First-principles data

[HSE06] hexagonal CaLa4Si3O13 (10-10) (P63), terminated by O over O and SiO, from the bulk band edges: E_vac − E_CBM = 1.23 eV
[r2SCAN+rVV10] MnSbSe4 (P2/m): V/N = 23.7 Å³/atom
[r²SCAN] orthorhombic LaScO3 (100), terminated by 2 O over LaO: surface energy per unit area = 1.25 J m⁻²
[r2SCAN+rVV10 with HSE06 band edges] monoclinic LaGaTe2 (P21/m), Ga-site vacancy, at the allowed chemical potentials that minimize its formation energy: defect formation energy E^f for a mid-gap Fermi level = 0.27 eV
[r2SCAN+rVV10] tetragonal Ag2ScGaSe4 (110) (I-4), terminated by AgGaSe2 over Se, from the bulk band edges: VBM depth below vacuum = 6.19 eV
[r²SCAN] tetragonal BaAgSeF (P4/nmm): energy above hull (E_hull) = 0.0 meV atom⁻¹, cohesive energy (E_coh) = 4.36 eV atom⁻¹, D_calc = 6.33 g/cm3
[HSE06] HgCd7Te8 (F-43m), Li on Hg's site: (0/−) thermodynamic transition level above the valence band edge = 0.06 eV, (0/−) thermodynamic transition level below the conduction band edge = 1.22 eV
[r²SCAN] orthorhombic LiTaO3 (011) (Pnma), terminated by half a plane of O over half a plane of Li, half a plane of O and TaO, from the bulk band edges: VBM depth below vacuum = 7.91 eV
[r2SCAN+rVV10 with HSE06 band edges] monoclinic C2H10As2N2O4 (C2/c), H-site vacancy, 8f site, fractional coordinates 0.15, 0.19, 0.95: (+/0) thermodynamic transition level above the valence band edge = 1.07 eV, (+/0) thermodynamic transition level below the conduction band edge = 3.70 eV, (0/−) thermodynamic transition level above the valence band edge = 1.18 eV, (0/−) thermodynamic transition level below the conduction band edge = 3.59 eV
[HSE06] monoclinic Co(BF4)F (001) (C2/c), terminated by half a plane of Co over F, from the bulk band edges: VBM depth below vacuum = 8.55 eV
[r²SCAN] orthorhombic LaNiO3 (Pnma): Ni magnetic moment = 0.98 μ_B
[HSE06] diamond cubic Si (Fd-3m), Au on a lattice site complexed with interstitial F: (2+/+) thermodynamic transition level above the valence band edge = 0.15 eV, (2+/+) thermodynamic transition level below the conduction band edge = 1.00 eV, (+/0) thermodynamic transition level above the valence band edge = 0.39 eV, (+/0) thermodynamic transition level below the conduction band edge = 0.75 eV, (0/−) thermodynamic transition level above the valence band edge = 0.90 eV, (0/−) thermodynamic transition level below the conduction band edge = 0.24 eV
[r²SCAN] tetragonal Mg5SeS4 (112) (I4/mmm), terminated by half a plane of MgSe over MgS, from the bulk band edges: E_vac − E_CBM = 2.34 eV
[r²SCAN] Y3GaC (Pm-3m), (210) surface, ending in half a plane of YGa over Y2C: isotropic surface stress f (tensile positive) = 1.0 N/m
[r2SCAN with HSE06 band edges] monoclinic Sc2Se3 (C2/m), Sc-site vacancy, Wyckoff position 2d (0, 0.5, 0.5), growth conditions most favorable for the defect: E_f(q = +1, E_F = E_VBM) = 2.15 eV, E_f(q = -1, E_F = E_VBM) = 2.54 eV, E_f(q = -3, E_F = E_VBM) = 3.07 eV
[r2SCAN+rVV10 with HSE06 band edges] La3SbS6 (Cmc21), Te on Sb's site: (0/−) thermodynamic transition level above the valence band edge = 0.69 eV, (0/−) thermodynamic transition level below the conduction band edge = 1.30 eV